First-principles data

formula	functional	remark	result
InGaP2(100) [zincblende (110)]/CaCrO4(101) interface	r2SCAN+rVV10 with HSE06 band edges	-	E_v(InGaP2) - E_v(CaCrO4) 2.90 eV; E_c(InGaP2) - E_c(CaCrO4) 1.12 eV
β-Ga2O3/β-Al1.25Ga0.75O3 on β-Al1.25Ga0.75O3(010)	a dielectric-dependent hybrid with spin–orbit coupling	this method failed a lab check: barrier for holes	E_v(β-Ga2O3) - E_v(β-Al1.25Ga0.75O3) 0.0649 eV
Pnnm FeP2(001) on Cm ScAl3N4(010) [wurtzite (11-20)]	r2SCAN+rVV10	-	work of interfacial separation 2.25 J m-2; shortest nearest-neighbor distance across the interface 1.82 Å; interface dipole 1.86 eV
Zr5Te4(100)/ThNiSn(110) interface	r2SCAN+rVV10	this method failed a lab check: work of separation	work of interfacial separation 1.05 J m-2